{"compound": "amorphous-phase InGaZnO₄", "system": "O atom (bonded to 3 In and 1 Zn at 2.07 to 2.17 Å), no defects, quench #7", "method": "LAK on r2SCAN geometries", "remark": "such values missed their lab check; a learned potential made the glass", "NQCC C_Q for ¹⁷O [MHz]": -1.79}